Calculated properties

With r²SCAN+D3(BJ), we obtain for CsKAg2O4 (space group C2, #5) (-1% (001) biaxial strain) a static εr of 6.6. With r2SCAN, we obtain for NaBiSe2 (space group R-3m, #166) a static εr of 46.0. With PBEsol, we obtain for Rb3WO3F3 (space group R3, #146) (in the unit cell of K3WO3F3) a static εr of 6.7. Calculations on Cd2GeSiAs2P2 (space group C2, #5) with r2SCAN (remark: doubtful) yield a static εr of 13.8. Calculations on NaLi3Cl3Br (space group Pm-3m, #221) with PBEsol yield a static εr of 42.7. With PBEsol, we obtain for halite (NaCl) (+2.4% (110) biaxial strain) a static εr of 6.7. Experiment gives unstrained NaCl (halite, Fm-3m) a static permittivity of 5.9 (at 1 MHz). Calculations on BaSr2ZnSi2O8 (space group P-3m1, #164) (-0.75% (11-20) biaxial strain) with r2SCAN yield a static εr of 17.1. With PBEsol, we obtain for Na4AuIBrCl (space group P2/m, #10) (-0.8% uniaxial deformation along [001]) a static εr of 7.7.